First-principles data

crystal, case, theory, remark, Bader charge on Hf in the ground state [e], "net Bader charge of the core-ionized hafnium atom, core-hole charge included [e]"
fluorinated (1̄11) surface of monoclinic HfO₂ with 18.3 F atoms per nm², "surface Hf atom (bonded to 4 F and 4 O; 2.2 Å below the adsorbate-free surface's top heavy atom) beside intact adsorbed RuO4, θ = 0.76 nm⁻²", r²SCAN on r²SCAN+rVV10 geometries, "the surface is metastable, as it has a lower form; a bond of the surface opens", 2.74, 2.93